DFT results

Crystal  Symmetry  Method  Shear modulus G [GPa]  Tensile modulus [GPa]
cubic perovskite KPaO$_{3}$  -  DFT (r2SCAN)  68  176
osmium dinitride  Pnnm, orthorhombic  DFT (PBE)  225.7  560
ZrW$_{2}$O$_{6}$  P4$_{2}$/mnm, tetragonal  DFT (r2SCAN)  95  252
InIr$_{3}$S$_{5}$  Pmn2$_{1}$, orthorhombic  DFT (r2SCAN)  81  203